First-principles data

We ran DFT (r2SCAN) on amorphous Fe70B30 (remark: a learned potential made the glass) and found that its cv (harmonic, 500 K) is 0.546 J/g·K and its cv (harmonic, 600 K) is 0.558 J/g·K.
We ran r2SCAN+rVV10 on amorphous Hf0.65Al0.35O1.825 (remark: a learned potential made the glass) and found that its cv (harmonic, 100 K) is 0.126 J/g·K, its cv (harmonic, 150 K) is 0.194 J/g·K, its cv (harmonic, 200 K) is 0.251 J/g·K, its cv (harmonic, 250 K) is 0.295 J/g·K, its cv (harmonic, 300 K) is 0.328 J/g·K and its cv (harmonic, 400 K) is 0.372 J/g·K.
When amorphous B35C56N9 (ρ = 2.720 g/cm³) is calculated with r2SCAN+rVV10 (remark: a learned potential made the glass), the cv (harmonic, 100 K) is 0.111 J/g·K, the cv (harmonic, 150 K) is 0.270 J/g·K, the cv (harmonic, 200 K) is 0.460 J/g·K, the cv (harmonic, 250 K) is 0.656 J/g·K, the cv (harmonic, 300 K) is 0.841 J/g·K and the cv (harmonic, 400 K) is 1.15 J/g·K.
We ran DFT (r2SCAN) on amorphous B17Co62Fe14Ni7 (remark: a learned potential made the glass) and found that its cv (harmonic, 100 K) is 0.231 J/g·K, its cv (harmonic, 150 K) is 0.324 J/g·K, its cv (harmonic, 200 K) is 0.378 J/g·K, its cv (harmonic, 250 K) is 0.412 J/g·K, its cv (harmonic, 300 K) is 0.433 J/g·K and its cv (harmonic, 400 K) is 0.458 J/g·K.
We ran r2SCAN+rVV10 on amorphous Ge17Se38Te45 (remark: a learned potential made the glass) and found that its cv (harmonic, 500 K) is 0.246 J/g·K and its cv (harmonic, 600 K) is 0.247 J/g·K.
We ran r2SCAN+rVV10 on amorphous Ge15Se39Te46 (remark: a learned potential made the glass) and found that its cv (harmonic, 500 K) is 0.245 J/g·K and its cv (harmonic, 600 K) is 0.246 J/g·K.
When amorphous Ge15S50Te35 is calculated with r2SCAN+rVV10 (remark: a learned potential made the glass), the cv (harmonic, 500 K) is 0.337 J/g·K and the cv (harmonic, 600 K) is 0.340 J/g·K.
We ran r2SCAN+rVV10 on amorphous As30Ge24S20Te26 (remark: a learned potential made the glass) and found that its cv (harmonic, 500 K) is 0.307 J/g·K and its cv (harmonic, 600 K) is 0.309 J/g·K.
We ran DFT (r2SCAN) on amorphous Ca64La10Ti26 (remark: a learned potential made the glass; the alloy has partly unmixed) and found that its cv (harmonic, 500 K) is 0.473 J/g·K and its cv (harmonic, 600 K) is 0.475 J/g·K.
When amorphous Ge15Se40Te45 is calculated with r2SCAN+rVV10 (remark: a learned potential made the glass), the cv (harmonic, 100 K) is 0.189 J/g·K, the cv (harmonic, 150 K) is 0.217 J/g·K, the cv (harmonic, 200 K) is 0.229 J/g·K, the cv (harmonic, 250 K) is 0.236 J/g·K, the cv (harmonic, 300 K) is 0.240 J/g·K and the cv (harmonic, 400 K) is 0.244 J/g·K.
When amorphous Zr58Hf42 oxynitride with 20% N is calculated with r2SCAN+rVV10 (remark: a learned potential made the glass), the cv (harmonic, 500 K) is 0.403 J/g·K and the cv (harmonic, 600 K) is 0.416 J/g·K.
When amorphous As22Ge39Te39 is calculated with r2SCAN+rVV10 (remark: a learned potential made the glass), the cv (harmonic, 500 K) is 0.260 J/g·K and the cv (harmonic, 600 K) is 0.261 J/g·K.
We ran r2SCAN+rVV10 on amorphous In0.64Zn0.36O1.32 (remark: a learned potential made the glass) and found that its cv (harmonic, 100 K) is 0.184 J/g·K, its cv (harmonic, 150 K) is 0.263 J/g·K, its cv (harmonic, 200 K) is 0.323 J/g·K, its cv (harmonic, 250 K) is 0.365 J/g·K, its cv (harmonic, 300 K) is 0.394 J/g·K and its cv (harmonic, 400 K) is 0.430 J/g·K.
We ran r2SCAN+rVV10 on amorphous Si0.7P0.16Ca0.14O1.94 (remark: a learned potential made the glass; the cells have voids) and found that its cv (harmonic, 500 K) is 0.947 J/g·K and its cv (harmonic, 600 K) is 1.01 J/g·K.
We ran DFT (r2SCAN) on amorphous Nb36W64 (remark: a learned potential made the glass; some cells are partly ordered) and found that its cv (harmonic, 500 K) is 0.162 J/g·K and its cv (harmonic, 600 K) is 0.163 J/g·K.
When Zr–Ti–Hf–O glass (17 at.% Zr, 13 at.% Ti, 3.3 at.% Hf and 66.7 at.% O) is calculated with r2SCAN+rVV10 (remark: a learned potential made the glass), the cv (harmonic, 100 K) is 0.179 J/g·K, the cv (harmonic, 150 K) is 0.287 J/g·K, the cv (harmonic, 200 K) is 0.373 J/g·K, the cv (harmonic, 250 K) is 0.437 J/g·K, the cv (harmonic, 300 K) is 0.483 J/g·K and the cv (harmonic, 400 K) is 0.543 J/g·K.
When amorphous Si–C–H (29 at.% Si, 38 at.% C and 33 at.% H, ρ = 2.379 g/cm³) is calculated with r2SCAN+rVV10 (remark: a learned potential made the glass), the cv (harmonic, 100 K) is 0.184 J/g·K, the cv (harmonic, 150 K) is 0.361 J/g·K, the cv (harmonic, 200 K) is 0.539 J/g·K, the cv (harmonic, 250 K) is 0.707 J/g·K, the cv (harmonic, 300 K) is 0.856 J/g·K and the cv (harmonic, 400 K) is 1.09 J/g·K.
When amorphous Si–N–H (74 at.% Si, 6 at.% N and 20 at.% H, ρ = 2.265 g/cm³) is calculated with r2SCAN+rVV10 (remark: a learned potential made the glass), the cv (harmonic, 500 K) is 0.948 J/g·K and the cv (harmonic, 600 K) is 0.988 J/g·K.
When amorphous Ge48Se32S20 is calculated with r2SCAN+rVV10 (remark: a learned potential made the glass), the cv (harmonic, 500 K) is 0.366 J/g·K and the cv (harmonic, 600 K) is 0.369 J/g·K.
We ran r2SCAN+rVV10 on amorphous C83H17 at 1.867 g/cm³ (remark: a learned potential made the glass) and found that its cv (harmonic, 100 K) is 0.171 J/g·K, its cv (harmonic, 150 K) is 0.326 J/g·K, its cv (harmonic, 200 K) is 0.498 J/g·K, its cv (harmonic, 250 K) is 0.673 J/g·K, its cv (harmonic, 300 K) is 0.845 J/g·K and its cv (harmonic, 400 K) is 1.15 J/g·K.
We ran r2SCAN+rVV10 on amorphous Ga30In29Sn29Zn12 oxide (remark: a learned potential made the glass) and found that its cv (harmonic, 500 K) is 0.475 J/g·K and its cv (harmonic, 600 K) is 0.490 J/g·K.
We ran r2SCAN+rVV10 on amorphous Si0.73P0.16B0.11O2.025 (remark: a learned potential made the glass) and found that its cv (harmonic, 500 K) is 0.983 J/g·K and its cv (harmonic, 600 K) is 1.05 J/g·K.
We ran r2SCAN+rVV10 on amorphous Sn0.71Ga0.21In0.08O1.86 (remark: a learned potential made the glass) and found that its cv (harmonic, 100 K) is 0.160 J/g·K, its cv (harmonic, 150 K) is 0.241 J/g·K, its cv (harmonic, 200 K) is 0.305 J/g·K, its cv (harmonic, 250 K) is 0.353 J/g·K, its cv (harmonic, 300 K) is 0.388 J/g·K and its cv (harmonic, 400 K) is 0.434 J/g·K.
We ran r2SCAN+rVV10 on amorphous Al0.95Hf0.05O1.525 (remark: a learned potential made the glass) and found that its cv (harmonic, 500 K) is 0.891 J/g·K and its cv (harmonic, 600 K) is 0.938 J/g·K.
When amorphous Si0.68N0.32 (ρ = 2.447 g/cm³) is calculated with r2SCAN+rVV10 (remark: a learned potential made the glass), the cv (harmonic, 100 K) is 0.235 J/g·K, the cv (harmonic, 150 K) is 0.402 J/g·K, the cv (harmonic, 200 K) is 0.538 J/g·K, the cv (harmonic, 250 K) is 0.643 J/g·K, the cv (harmonic, 300 K) is 0.723 J/g·K and the cv (harmonic, 400 K) is 0.833 J/g·K.
When amorphous Si63B37 oxide is calculated with r2SCAN+rVV10 (remark: a learned potential made the glass), the cv (harmonic, 100 K) is 0.287 J/g·K, the cv (harmonic, 150 K) is 0.436 J/g·K, the cv (harmonic, 200 K) is 0.565 J/g·K, the cv (harmonic, 250 K) is 0.678 J/g·K, the cv (harmonic, 300 K) is 0.775 J/g·K and the cv (harmonic, 400 K) is 0.929 J/g·K.
We ran r2SCAN+rVV10 on amorphous Si–B–N–H (23 at.% Si, 42 at.% B, 12 at.% N and 23 at.% H, ρ = 1.703 g/cm³) (remark: a learned potential made the glass) and found that its cv (harmonic, 500 K) is 1.36 J/g·K and its cv (harmonic, 600 K) is 1.48 J/g·K.
We ran r2SCAN+rVV10 on amorphous (SiO2)0.667(PbO)0.333 (remark: a learned potential made the glass) and found that its cv (harmonic, 100 K) is 0.178 J/g·K, its cv (harmonic, 150 K) is 0.248 J/g·K, its cv (harmonic, 200 K) is 0.303 J/g·K, its cv (harmonic, 250 K) is 0.348 J/g·K, its cv (harmonic, 300 K) is 0.386 J/g·K and its cv (harmonic, 400 K) is 0.442 J/g·K.
When amorphous As19Sb31Se50 is calculated with r2SCAN+rVV10 (remark: a learned potential made the glass), the cv (harmonic, 100 K) is 0.204 J/g·K, the cv (harmonic, 150 K) is 0.236 J/g·K, the cv (harmonic, 200 K) is 0.250 J/g·K, the cv (harmonic, 250 K) is 0.258 J/g·K, the cv (harmonic, 300 K) is 0.262 J/g·K and the cv (harmonic, 400 K) is 0.267 J/g·K.
We ran r2SCAN+rVV10 on amorphous Ga25Ge14Se61 (remark: a learned potential made the glass) and found that its cv (harmonic, 500 K) is 0.322 J/g·K and its cv (harmonic, 600 K) is 0.324 J/g·K.
We ran r2SCAN+rVV10 on amorphous Si0.51Li0.33B0.16O1.425 (remark: a learned potential made the glass) and found that its cv (harmonic, 100 K) is 0.317 J/g·K, its cv (harmonic, 150 K) is 0.501 J/g·K, its cv (harmonic, 200 K) is 0.656 J/g·K, its cv (harmonic, 250 K) is 0.784 J/g·K, its cv (harmonic, 300 K) is 0.891 J/g·K and its cv (harmonic, 400 K) is 1.05 J/g·K.
When amorphous Si57Sr35Al8 oxynitride with 36% N is calculated with r2SCAN+rVV10 (remark: a learned potential made the glass), the cv (harmonic, 500 K) is 0.699 J/g·K and the cv (harmonic, 600 K) is 0.736 J/g·K.